a free-standing Hf0.5Zr0.5O2 slab (parent phase: monoclinic P21/c, orientation: (-101), cation layers: 8) (alternating Hf/Zr atomic layers, clean surfaces) was studied in r2SCAN+rVV10 (remark: not checked against measurements), where its surface energy γ (mean of both faces) equals 1.73 J m⁻², its energy above the bulk monoclinic (P21/c) polymorph equals 471.9 meV per cation and its vacuum-level difference ΔE_vac between the two sides (absolute value) equals 0.00 eV. Within ωB97M-V//ωB97X-D3(BJ), the gas-phase dissociative electron attachment e⁻ + RuO(OH)2 → Ru(OH)2⁻ + O (remark: not checked against measurements; a ground state's spin is unsure) is found to have a thermodynamic threshold (T = 0 K) of 2.91 eV. Within ωB97M-V//ωB97X-D3(BJ), the product-side complex along the gas-phase abstraction path from RhCl3 + SiCl3 to RhCl2 + SiCl4 (total electron spin 1/2) (remark: not checked against measurements; a ground state's spin is unsure) is found to have a H_rel (298 K, separated reactants as zero) of -295.0 kJ mol⁻¹. Within PBE0-D3(BJ)//ωB97X-D3(BJ), NbBr5 + HCOOH → Nb(HCOO)Br4 + HBr (gas-phase protonolysis) (remark: the same calculation in ωB97M-V missed its lab check on transition metals' reaction enthalpies) is found to have an enthalpy of reaction at 298 K of 0.8 kJ mol⁻¹. Within HSE06 on r2SCAN geometries, an O atom (bonded to 1 In and 2 Ga; 3.09 Å from the defect) at an O vacancy holding one H (charge +1; as H on metal; the missing O was bonded to 1 In and 2 Ga; nearest metals Ga at 1.8 Å, In at 2.0 Å, Ga at 2.7 Å, Ga at 3.0 Å and In at 3.2 Å) in amorphous InGaO_x (In/Ga = 1/1) (remark: such values missed their lab check; a learned potential made the glass) is found to have a ¹⁷O C_Q of 5.92 MHz. Within HSE06 on r2SCAN+rVV10 geometries, a stack of α-In2Se3 (fourfold side down), α-In2Se3 (fourfold side up) and α-In2Se3 (fourfold side down) (bottom to top) in AbBcA CaBbC AbBcA stacking (site letters run upward through the stack, cations lowercase and anions uppercase) (remark: not checked against measurements) is found to have a change in average atomic-site electrostatic potential from layer 1 to layer 2 (numbered from the bottom up) of 6.8 mV and a change in average atomic-site electrostatic potential from layer 2 to layer 3 (numbered from the bottom up) of -9.3 mV. Within LAK on r2SCAN geometries, an O atom (bonded to 2 In and 1 Zn; 3.84 Å from the defect) at an O vacancy (charge +2; the missing O was bonded to 2 In and 1 Zn; nearest metals In at 2.2 Å, Zn at 2.5 Å, Ga at 2.9 Å, In at 3.4 Å and Zn at 3.5 Å) in InGaZnO4 (amorphous, quench rate = 3 K/ps) (remark: such values missed their lab check; a learned potential made the glass) is found to have a ¹⁷O C_Q of 5.06 MHz. interstitial F in amorphous In-Ga-Zn oxide (In:Ga:Zn = 2:1:3) (at a site where it rests at charge -1 as a fluoride ion, with F bonded to Ga at 1.86 Å, In at 2.23 Å, Fermi level at the conduction band minimum, against ½F2) was studied in DD-PBE0 (remark: a learned potential made the glass; not checked against measurements; one site in one model), where its formation energy at charge -1 equals -3.48 eV. SiH3SiH2 adsorbed on Ru(0001) with an O precoverage of 5.9 nm⁻² (1.02 nm² of surface per periodic cell) was studied in optB88-vdW//rev-vdW-DF2 (remark: the same calculation in rev-vdW-DF2 missed its lab check on clean surfaces; an adsorbate has partly split; an adsorbed state may be short-lived), where its change in adsorption energy relative to the clean surface (positive = weaker binding) equals 1.06 eV. A Pd_Al center in corundum (alumina) (total spin moment of 0 μB in the +1 charge state and 1 μB in the 0 charge state) was studied in HISS (remark: this method missed its lab check), where its (+1/0) donor level above the valence band equals 3.29 eV and its (+1/0) donor level below the conduction band equals 6.16 eV. Within DD-RSH-CAM, interstitial Ru in anatase TiO2 [I41/amd] (remark: a lower state may be missing; the guest may have taken a host atom's site; this method missed its lab check on levels) is found to have a FWHM at 300 K of the luminescence from electron capture by a centre of charge +5 of 0.66 eV. Within LAK + Boltzmann transport with a constant mean free path, orthorhombic LuPtSi [No. 62] (r²SCAN meta-GGA geometry, axes labelled c, a, b from longest to shortest) (remark: the same calculation in r2SCAN missed its lab check; so anisotropic that a polycrystal's value can lie far from the mean) is found to have a low-field ordinary Hall constant at 295 K for a field applied along the a direction (positive if hole-like) of 4.21 ×10⁻¹⁰ m³/C, a normal Hall coefficient at 295 K (low field along b, negative for n-type conduction) of 0.796 ×10⁻¹⁰ m³/C, a low-field ordinary Hall coeff. (295 K, B ∥ c, n-type negative) of 3.15 ×10⁻¹⁰ m³/C and a directionally averaged low-field Hall coefficient R0 at T = 295 K of 2.72 ×10⁻¹⁰ m³/C.